First-principles data

formula & space group & theory & remark & volume [Å³/atom] \\
\hline
Sc3RuGa2Al3 & P-62m & HSE06 & - & 18 \\
Na2TaVSe4 & P-6m2 & r2SCAN & - & 20 \\
Ti-Ir-Rh compound Ti$_2$IrRh$_5$ & I4/mmm & optPBE-vdW & - & 14 \\
Sn$_2$Pb$_3$SeTe$_4$ & Imm2 & r2SCAN & - & 33 \\
Sr2Sc2CuAgTe6 & Amm2 & PET-OMAD-S (machine-learned potential) & - & 27 \\
Zn$_4$Mg$_2$Se$_4$STe & Cm & r2SCAN & - & 24 \\
InGeTe$_3$ & R$\bar{3}$ & HSE06+D3 & - & 32 \\
perovskite zinc metagermanate & Pnma & r2SCAN & - & 9 \\
Hf2ZrNi3Ga3 & Amm2 & PET-OMat-S (machine-learned potential) & - & 16 \\
SrPb3Ba2B2N6 & I4mm & r2SCAN & - & 19 \\
Co-Pd-Ni compound CoPdNi$_4$ & P4mm & HSE06 & doubtful: the cell isn't fully relaxed & 12 \\
magnesium rhodium silicide (MgRh$_2$Si) & Fm$\bar{3}$m & PBEsol & - & 13 \\
ordered Cu$_2$Si$_{0.5}$Ge$_{0.5}$S$_3$ & P1 & PBEsol & - & 18 \\
Nb5W3 & Cmmm & rMS-RPBEl & - & 17 \\
Ta-V-Ni compound TaVNi$_6$ & Pmm2 & MACE-MPA-0 (machine-learned potential) & - & 12 \\
tungsten ditelluride & Pmn2$_1$ & rev-vdW-DF2 & - & 27 \\
francium palladium hydride (Fr$_2$PdH$_6$) & Fm$\bar{3}$m & HSE06 & - & 22 \\
W-Co compound WCo$_8$ & I4/mmm & MACE-MPA-0 (machine-learned potential) & - & 11 \\
Ti-W-Cu-Al compound Ti$_2$WCu$_4$Al & P2$_1$/m & PET-OMat-S (machine-learned potential) & - & 14 \\
Al$_6$PAs$_5$ & C2 & HSE06 & - & 23 \\
CaSbO$_4$ & P$\bar{1}$ & r2SCAN & - & 14 \\
ordered CaPb$_2$Te$_{0.5}$Se$_{1.5}$S & Pmm2 & HSE06 & - & 28 \\
AlGaNAs & P222$_1$ & r2SCAN & - & 16 \\
Mo2Ni & I4/mcm & PBEsol & - & 14 \\
Pd2Bi & Cmc21 & HISS & - & 19 \\
Hf-Cu-Al compound Hf$_3$Cu$_2$Al$_7$ & R$\bar{3}$m & MACE-MPA-0 (machine-learned potential) & - & 16 \\
Sc-Co-Sn compound Sc$_5$Co$_4$Sn & P4/mmm & PBEsol & - & 16 \\
W-Cr compound W$_2$Cr & I4/mmm & SevenNet-0 (machine-learned potential) & - & 15 \\
AlSiO$_3$ & P$\bar{3}$1m & r²SCAN+D4 & - & 11 \\
Co-Mn compound CoMn & Pm$\bar{3}$m & PBEsol & - & 11 \\
lithium barium zirconium sulfide (Li$_2$Ba$_2$ZrS$_5$) & C2/m & r2SCAN & - & 23 \\
silver mercury indium selenide (Ag$_3$Hg$_2$In$_3$Se$_8$) & P$\bar{4}$ & PBEsol & - & 28 \\